| compound | symmetry | system | method | remark | result |
|---|---|---|---|---|---|
| monoclinic ordered SnS0.5SeTe0.5 | C2/m, no. 12 | - | DFT-LDA | - | computed HOMO-LUMO energy gap ΔEHL 0.000 eV |
| mullite-type Bi2Fe4O9 | - | Cd-on-Bi substitution, on 1 of 4 sublattice sites | SOGGA | not the ground state; doubtful: the moment doesn't fit the electron count, so bands are partly filled on this k-mesh | computed HOMO-LUMO energy gap ΔEHL 0.000 eV |
| orthorhombic Pb3Se4Sn | Cmmm, no. 65 | - | TM | - | computed HOMO-LUMO energy gap ΔEHL 0.024 eV |
| triclinic CaO5Si2 | P-1, no. 2 | Ga-on-Si substitution (site 5 of 5), on 1 of 8 sublattice sites | DD-r2SCANH | - | computed HOMO-LUMO energy gap ΔEHL 4.098 eV; total spin moment per cell 1 μB; maximum local spin moment 0.700 μB |
| triclinic Ge5N6O3Re | P1, no. 1 | intermediate pair | PBE0 | - | computed HOMO-LUMO energy gap ΔEHL 2.485 eV; total spin moment per cell 2 μB; maximum local spin moment 0.462 μB |
| monoclinic As2Ga7Sb5 | Cm, no. 8 | Ge-on-Sb substitution (site 5 of 5), on 1 of 15 sublattice sites | HSE | - | computed HOMO-LUMO energy gap ΔEHL 0.000 eV |
| orthorhombic Sn3Sr5 | Fmmm, no. 69 | Sb-on-Sn substitution (8-fold site), on 1 of 12 sublattice sites | HSE | - | computed HOMO-LUMO energy gap ΔEHL 0.000 eV |
| rhombohedral CGe4Si7 | R3, no. 146 | neutral Si-site vacancy (site 2 of 5), 24-atom host supercell | HSE | doubtful: the moment doesn't fit the electron count, so bands are partly filled on this k-mesh | computed HOMO-LUMO energy gap ΔEHL 0.000 eV; total spin moment per cell 1.25 μB; maximum local spin moment 0.188 μB |
| monoclinic Te3Tl2 | C2/m, no. 12 | Sb-on-Te substitution (4-fold site), on 1 of 18 sublattice sites | r²SCAN | - | computed HOMO-LUMO energy gap ΔEHL 0.000 eV |
| triclinic O10SrV4 | P-1, no. 2 | Na-on-vanadium substitution (site 2 of 4), on 1 of 8 sublattice sites | B3PW91 | - | computed HOMO-LUMO energy gap ΔEHL 2.149 eV; total spin moment per cell 2 μB; maximum local spin moment 0.866 μB |
| monoclinic ordered GaSe0.75S0.25 | C2/m, no. 12 | neutral Se-on-Ga antisite defect (site 4 of 4), 32-atom host supercell | HSE06+D3(BJ) | - | computed HOMO-LUMO energy gap ΔEHL 0.878 eV; total spin moment per cell 1 μB; maximum local spin moment 0.394 μB |
| triclinic ordered Cs1.75K0.25CdPb | P1, no. 1 | far configuration | optB88-vdW | - | computed HOMO-LUMO energy gap ΔEHL 0.161 eV |
| NaLiH2S2 | C2 | As substituting for S, 1 in 8 | DD-RSH-CAM | - | computed HOMO-LUMO energy gap ΔEHL 3.142 eV; total spin moment per cell 1 μB |
| 1T-S2Ti | - | Ir-on-Ti substitution, on 1 of 9 sublattice sites | optB88-vdW | - | computed HOMO-LUMO energy gap ΔEHL 0.000 eV |
| orthorhombic HfO8SiTi2 | Cmm2, no. 35 | Bi-on-Ti substitution (site 2 of 2), on 1 of 4 sublattice sites | r2SCAN+rVV10 | - | computed HOMO-LUMO energy gap ΔEHL 0.000 eV |
| orthorhombic ordered Ga0.75Al0.25P0.75Sb0.25 | Amm2, no. 38 | Ti-on-Al substitution, on 1 of 4 sublattice sites | HISS | - | computed HOMO-LUMO energy gap ΔEHL 1.326 eV; total spin moment per cell 1 μB; maximum local spin moment 0.880 μB |